Computed values

According to PET-OMat-S (machine-learned potential), Cu(Fe) (next to 8 Fe) in Fe₃Al (Fm-3m) (site fraction 1/24) has a ΔE_sub of 0.62 eV.

At the hybrid DFT (HSE06) level, a neutral Se vacancy (site 2 of 3) in CoCr2SSe3 (P1) (28-atom cell, from the pure elements) (remark: doubtful: it includes the strain energy of another functional's geometry) shows a formation energy of 2.79 eV.

According to MEAM (force field), Fe₃Al₅ (P4/mmm) has an elastic stiffness constant C11 of 91.94 GPa, an elastic stiffness constant C12 of 131.5 GPa, an elastic stiffness constant C13 of 99.71 GPa, an elastic stiffness constant C33 of 135.6 GPa and an elastic stiffness constant C44 of 55.35 GPa.

According to rVV10, an ultrathin sheet of TiSnPtSe₆ (P312) (2-layer slab) has an orientationally averaged effective hole mass (harmonic average) of 0.257 m_e.

At the r2SCAN+rVV10 level, Fe(Sn) in Ti₂Sn (P6₃/mmc) (site fraction 1/12) shows a ΔE_sub of 1.52 eV.

At the DFT (r2SCAN) level, CaMg₄Au₂ (P4₂/mnm) shows a volume of 21.9 Å^3/atom.

According to DFT (r2SCAN), Pb₄SnS₂Se₃ (R-3m) has a volume of 27.9 Å^3/atom.

According to r2SCAN+rVV10, Mg₄Pd₅Au (P4/mmm) has a mean density of states in a window of roughly ±0.2 eV centred on EF of 0.273 states/eV per atom.

At the DFT (r2SCAN) level, ZnIr₂Sn₂ (P-3m1) shows a volume of 18.1 Å^3/atom.

At the mBEEF level, the (101) surface of Pd2Au2Al (I4/mmm) (8.6 Å film) shows a mean density of states in a window of roughly ±0.2 eV centred on EF of 0.333 states/eV per atom.

According to hybrid DFT (HSE06), ordered Sr₂NiPt₃Si₃.₅Ge₀.₅ (I-42m) has an E_mix (ref. Sr₂NiPt₃Si₄ and Sr₂NiPt₃Ge₄, both P-4m2) of 2.808 meV per atom.

At the MACE-MPA-0 (machine-learned potential) level, V(Al)⁰ (next to 6 Al, 2 Pt and 6 Rh) in Rh₅PtAl₆ (Cmmm) (relative to the pure elements, supercell of 36 atoms) shows a formation energy of 2.04 eV.